Calculated properties

crystal  space group  theory  remark  result
AuBr₂Cl₄Fr₂Sc  I4/mmm, tetragonal  r2SCAN  -  hole conductivity effective mass (directional harmonic mean) 0.896 m_0
ordered BeGeP₁.₅As₀.₅  C2, monoclinic  r²SCAN+rVV10+SOC  -  hole conductivity effective mass (directional harmonic mean) 0.238 m_0
Ba4Au2AsP  P2/m  HISS  doubtful  hole conductivity effective mass (directional harmonic mean) 1.136 m_0
rubidium silver chloride Rb₂AgCl₇  I4/mmm, tetragonal  r2SCAN  doubtful  hole conductivity effective mass (directional harmonic mean) 0.835 m_0
InSSbSeTe  Pm, monoclinic  r²SCAN+D3(BJ)  -  hole conductivity effective mass (directional harmonic mean) 0.489 m_0; maximum phonon frequency at Γ (simulation cell) 310.8 cm-1
LiNbPtZn  F-43m  WC  -  hole conductivity effective mass (directional harmonic mean) 0.220 m_0
MgCdSeS  P1  r²SCAN+D3(BJ)  doubtful  hole conductivity effective mass (directional harmonic mean) 0.599 m_0
silver titanium selenide Ag₂TiSe₃  Imm2, orthorhombic  MS-B86bl  doubtful  hole conductivity effective mass (directional harmonic mean) 0.671 m_0
ordered Mg₀.₇₅Zn₀.₂₅Se  R3̄m, rhombohedral  optB86b-vdW  -  hole conductivity effective mass (directional harmonic mean) 0.596 m_0
sodium iridium sulfide NaIrS₂  P3̄m1, trigonal  WC  -  hole conductivity effective mass (directional harmonic mean) 0.901 m_0
Cd₂Hg₂MgS₆Zn  Cm, monoclinic  r²SCAN+D4  -  hole conductivity effective mass (directional harmonic mean) 0.417 m_0; E_mix (ref. Cd₂Hg₃ZnS₆ and Cd₂Mg₃ZnS₆, both Cm) 0.584 meV atom⁻¹
Ca4PSbO  I4mm  mBEEF  -  hole conductivity effective mass (directional harmonic mean) 0.409 m_0
Ba3Sc4O9  R-3m  TM  -  hole conductivity effective mass (directional harmonic mean) 1.251 m_0
Tl2SeSO5  P1  LDA  -  hole conductivity effective mass (directional harmonic mean) 1.869 m_0
CsRbIn2I6  Cm  r2SCAN  doubtful  hole conductivity effective mass (directional harmonic mean) 1.496 m_0
As₂BiMg₄O₁₂Sb  Amm2, orthorhombic  mBEEF  -  hole conductivity effective mass (directional harmonic mean) 3.508 m_0